First-principles data

Compound & System & Method & Remark & Result \\
\hline
bond scission in CH3C(CH2)N* to give CH3CN* and CH2* on Si-terminated CoSi2(111) with a pre-existing N adlayer of 5.4 atoms per nm² & 1.12 nm² cell & harmonic transition-state theory on RPBE//rev-vdW-DF2 & the surface itself rearranges; the layer rearranges into a lower form than its reference; the layer has a lower arrangement that the search missed; the barrier may be too high, as the path starts above the reactants' lowest state; may include a further rebuilding of the surface; the layer is metastable & log10 of the reverse rate constant in s⁻¹ at 300 °C, per site at unit coverages 1.3 \\
the reaction RhCp(CO)2* → Rh(cyclo[CCHCHCHCH])(CO)2* + H* on Rh(211) & - & harmonic transition-state theory on r2SCAN+rVV10//rev-vdW-DF2 & the same calculation in rev-vdW-DF2 missed its lab check on barriers; an adsorbate's ring lies on the surface, and has nearly left its metal; the barrier may be too low, as DFT didn't follow the whole path; it probably has a faster way to split; the slab's lower magnetic state isn't used & log10 of the reverse rate constant in s⁻¹ at 300 °C, per site at unit coverages 8.4 \\
CCN(a) → CN(a) + C(a), NiSi(111), Ni/Si termination & - & harmonic transition-state theory on rev-vdW-DF2 & this method missed its lab check on barriers; the surface itself rearranges & log10 of the reverse rate constant in s⁻¹ at 300 °C, per site at unit coverages 0.7 \\
reaction Ru(EtCp)2* + O* → Ru(cyclo[C(CHCH3)CHCHCHCH])(EtCp)* + OH* on Ru(0001) & - & harmonic transition-state theory on RPBE//rev-vdW-DF2 & an adsorbate's ring lies on the surface, and has nearly left its metal; no saddle, and the path may rise further & log10 of the reverse rate constant in s⁻¹ at 300 °C, per site at unit coverages -2.3 \\
the reaction AlCl3* → AlCl2* + Cl* on Ir(111) precovered with 4.8 AlCl per nm² & 1.03 nm² cell & harmonic transition-state theory on optB88-vdW//rev-vdW-DF2 & the same calculation in rev-vdW-DF2 missed its lab check on clean surfaces' barriers & log10 of the reverse rate constant in s⁻¹ at 300 °C, per site at unit coverages 10.6; log₁₀ of the reaction probability per gas-surface collision at 300 °C, without blocking by the layer 0.0 \\
Al(CH3)3F(ads) → Al(CH3)3(ads) + F(ads) on RuAl(110) with mixed Al/Ru termination & - & harmonic transition-state theory on r2SCAN+rVV10//rev-vdW-DF2 & the same calculation in rev-vdW-DF2 missed its lab check on barriers; only an estimate, as no saddle converged; the slab's lower magnetic state isn't used & log10 of the reverse rate constant in s⁻¹ at 300 °C, per site at unit coverages 9.2 \\
reaction Al(C2H5)2I* → Al(C2H5)I* + C2H5* on Al/Cu-terminated θ-CuAl2(101) & - & harmonic transition-state theory on RPBE//rev-vdW-DF2 & the barrier may be far too high, as the path may not begin at the reactant's lowest pose; no saddle was found on the path & log10 of the reverse rate constant in s⁻¹ at 300 °C, per site at unit coverages 8.9; log₁₀ of the surface reaction probability per collision from the gas phase at 300 °C -3.6 \\
*CH3OH → *CH3O + *H on Mo(110) predosed with chlorine to 8.9 atoms nm⁻² & 1.12 nm² cell & harmonic transition-state theory on RPBE//rev-vdW-DF2 & the layer rearranges into a higher form than its reference, and a lower one may exist & log10 of the reverse rate constant in s⁻¹ at 300 °C, per site at unit coverages 3.8 \\
bond cleavage in Mo(NH2)(CO)4* yielding Mo(NH)(CO)4* and H* on the Mo/N-terminated (001) facet of β-phase Mo2N & - & harmonic transition-state theory on optB88-vdW//rev-vdW-DF2 & the same calculation in rev-vdW-DF2 missed its lab check on barriers; the barrier may be far too high, as the path may not begin at the reactant's lowest pose & log10 of the reverse rate constant in s⁻¹ at 300 °C, per site at unit coverages 2.3 \\
the reaction Ta(CH3OH)(CH3O)4(NH2)* → Ta(CH3O)4(NH2)* + CH3OH* on N-terminated ε-TaN(10-11) & - & harmonic transition-state theory on r2SCAN+rVV10//rev-vdW-DF2 & the same calculation in rev-vdW-DF2 missed its lab check on barriers; a bond is so stretched that an adsorbate may be little more than its pieces & log10 of the reverse rate constant in s⁻¹ at 300 °C, per site at unit coverages -3.8 \\
the reaction Al(acac)(CH3)2* → Al(acac)(CH3)* + CH3* on Ni(111) & acac: acetylacetonate & harmonic transition-state theory on r2SCAN+rVV10//rev-vdW-DF2 & the same calculation in rev-vdW-DF2 missed its lab check on barriers; DFT didn't follow the whole path & log10 of the reverse rate constant in s⁻¹ at 300 °C, per site at unit coverages 5.3; log₁₀ of the surface reaction probability per collision from the gas phase at 300 °C 0.0 \\
reaction Al(CH3CH(CH2)CH3)3* + ZrCp2Cl2* → Al(CH3CH(CH2)CH3)3Cl* + ZrCp2Cl* on Al-terminated D023-ZrAl3(110) & - & harmonic transition-state theory on rev-vdW-DF2 & this method missed its lab check on barriers; a reactant or product has no intact minimum & log10 of the reverse rate constant in s⁻¹ at 300 °C, per site at unit coverages -5.7 \\
the reaction SiH2SiH2* → 2 SiH2* on Si-terminated Mo3Si(110) precovered with 5.9 O per nm² & 1.35 nm² cell & harmonic transition-state theory on rev-vdW-DF2 & this method missed its lab check on clean surfaces' barriers; the layer rearranges into a higher form than its reference, and a lower one may exist; the saddle has no imaginary mode on a rigid slab & log10 of the reverse rate constant in s⁻¹ at 300 °C, per site at unit coverages 8.0 \\